Calculated properties

Calculations on the encounter complex for gas-phase conversion of W(CH$_{3}$)F$_{5}$ and Al(CH$_{3}$)$_{3}$ into W(CH$_{3}$)$_{2}$F$_{4}$ and Al(CH$_{3}$)$_{2}$F by ligand exchange (spin-zero state) with ωB97X-D3(BJ) yield a Al-F distance (bond that the reaction forms) of 2.12 Å and a Al-F Mayer bond order (bond that the reaction forms) of 0.20.
Calculations on the post-reaction complex of the ligand exchange AlF$_{3}$ + Ga(CH$_{3}$)$_{3}$ → Al(CH$_{3}$)F$_{2}$ + Ga(CH$_{3}$)$_{2}$F in the gas phase (spin-zero state) with ωB97X-D3(BJ) yield a Al-F distance (bond that the reaction breaks) of 1.79 Å, a Al-F Mayer bond order (bond that the reaction breaks) of 0.67, a Ga-C distance (bond that the reaction breaks) of 4.34 Å, a Ga-C Mayer bond order (bond that the reaction breaks) of 0.00, a Al-C distance (bond that the reaction forms) of 1.93 Å and a Al-C Mayer bond order (bond that the reaction forms) of 1.12.